Simulation summary

Calculations on a freestanding (001)-oriented monoclinic ZrO2 (P21/c) thin film with a thickness of 6 cation layers (with 1 adsorbed H2O per face in a 27 Å² surface unit cell) with one-shot HSE06 on r2SCAN+rVV10 orbitals and geometries (remark: not checked against measurements; sensitive to the arrangement of H; the k-mesh can miss a band edge) yield an ionization energy averaged over both surfaces of 7.84 eV, an electron affinity referenced to the mean vacuum level of the two surfaces of 2.40 eV and a computed band gap (counting any surface states) of 5.44 eV.
With r2SCAN+rVV10, we obtain for a freestanding (111)-oriented monoclinic Hf0.5Zr0.5O2 (P21/c) thin film with a thickness of 5 cation layers (alternately stacked Hf and Zr planes, NH replacing O at a coverage of 4 per 49 Å² cell on each face) (remark: not checked against measurements; sensitive to the arrangement of H; the k-mesh can miss a band edge) an ionization potential (IP) at the face with the higher vacuum level of 5.11 eV, an ionisation energy on the lower-vacuum-level side of 5.08 eV, an electron affinity χ on the side with the higher vacuum level of 1.34 eV, an electron affinity of the surface with the lower vacuum level of 1.31 eV and a computed band gap (counting any surface states) of 3.77 eV.
With one-shot HSE06 on r2SCAN+rVV10 orbitals and geometries, we obtain for a free-standing (010) film of 2 cation layers cut from polar orthorhombic (Pca21) HfO2 (polar axis c, bare) (remark: this method missed its lab check; the k-mesh can miss a band edge) an ionization energy from the bulk VBM averaged over both surfaces of 8.27 eV.
Calculations on a free-standing (110) film of 3 cation layers cut from α-PbO2-type (Pbcn) TiO2 (indexed on a 4.5 × 5.5 × 4.9 Å cell, bare) with one-shot HSE06 on r2SCAN+rVV10 orbitals and geometries (remark: not checked against measurements; the k-mesh can miss a band edge) yield an ionization energy averaged over both surfaces of 8.32 eV.